Calculated properties

At the DFT (PBE) level, the In$_\text{Si}$ defect (site 3 of 5) in 15R-SiC (sublattice concentration 1/20) (remark: doubtful: the moment doesn't fit the electron count, so bands are partly filled on this k-mesh) shows a M$_{tot}$ per cell of 0.778 μB and a maximum site-projected spin moment of 0.129 μB. At the DFT (PBEsol) level, the Bi$_\text{S}$ defect in KLuS$_2$ [C2/m, No. 12] (doped at 1 in 18, biaxially strained by -1.5% in the (10-10) plane) shows a M$_{tot}$ per cell of 1 μB and a maximum site-projected spin moment of 0.281 μB. According to DFT (PBEsol), the Bi$_\text{Mn}$ defect (site 3 of 3) in Cd$_2$Mn$_3$Te$_5$ [Cm, No. 8] (sublattice concentration 1/9) (remark: not the ground state) has a M$_{tot}$ per cell of 38.99 μB and a maximum site-projected spin moment of 4.304 μB. According to DFT-LDA, the V$_\text{W}^{×}$ defect (next to 3 S and 3 Se) in W$_2$SSe$_3$ [P3m1, No. 156] (simulation box of 24 atoms) (remark: doubtful) has a M$_{tot}$ per cell of 0.358 μB and a maximum site-projected spin moment of 0.036 μB. According to vdW-DF-cx, the C$_\text{N}$ defect (next to 3 Ge) in Ge$_3$Si$_3$N$_8$ [P-6, No. 174] (sublattice concentration 1/16) (remark: doubtful) has a M$_{tot}$ per cell of 1 μB. At the DFT (PBE) level, a neutral Br vacancy in CsKPdBr4 [Pmmm] (28-atom cell) shows a M$_{tot}$ per cell of 1 μB and a maximum site-projected spin moment of 0.549 μB. According to HSE06@PBE, As substituting for S in a sheet of InGaSSe (1 in 9) (remark: doubtful) has a M$_{tot}$ per cell of 1 μB. According to DFT (PBEsol), the Al$_\text{i}^{×}$ defect in zinc-blende AlAs (simulation box of 54 atoms) (remark: doubtful) has a M$_{tot}$ per cell of 0.161 μB and a maximum site-projected spin moment of 0.003 μB. According to DFT-LDA, the V$_\text{Si}^{×}$ defect in GeSiN$_2$O [Cm, No. 8] (simulation box of 30 atoms) has a M$_{tot}$ per cell of 4 μB and a maximum site-projected spin moment of 0.586 μB. According to DFT-LDA, the P$_\text{O}$ defect (next to 1 Si) in Mg$_4$SnSiO$_8$ [F-43m, No. 216] (12.5% P doping) (remark: doubtful) has a M$_{tot}$ per cell of 0.000 μB and a maximum site-projected spin moment of 0.000 μB. According to DFT (PBE), the As$_\text{i}^{×}$ defect in Ga$_{10}$AlInP$_{10}$As$_2$ [P1, No. 1] (simulation box of 24 atoms) (remark: doubtful) has a M$_{tot}$ per cell of 0.283 μB and a maximum site-projected spin moment of 0.107 μB. At the DFT (PBEsol) level, the Pb$_\text{In}$ defect in GaInO$_3$ [R3c, No. 161] (12.5% Pb doping) (remark: doubtful) shows a M$_{tot}$ per cell of 0.924 μB. According to DFT (PBEsol), the V$_\text{Ge}^{×}$ defect in GeSi$_2$N$_4$ [Imma, No. 74] (simulation box of 28 atoms) (remark: doubtful: the moment doesn't fit the electron count, so bands are partly filled on this k-mesh) has a M$_{tot}$ per cell of 0.810 μB and a maximum site-projected spin moment of 0.158 μB. At the mBJ level, the N$_\text{O}$ defect (site 3 of 4) in CuGaW$_2$O$_8$ [P2, No. 3] (12.5% N doping) shows a M$_{tot}$ per cell of 1 μB and a maximum site-projected spin moment of 0.781 μB. At the rev-vdW-DF2 level, the Nb$_\text{Mo}$ defect (site 2 of 4) in Mo$_4$S$_3$Se$_5$ [P3m1, No. 156] (sublattice concentration 1/12) (remark: doubtful) shows a M$_{tot}$ per cell of 0.163 μB and a maximum site-projected spin moment of 0.036 μB. At the r2SCAN+D3(BJ) level, a neutral F interstitial in beta-Ge3N4 [P63/m] (28-atom cell) shows a M$_{tot}$ per cell of 1 μB and a maximum site-projected spin moment of 0.259 μB.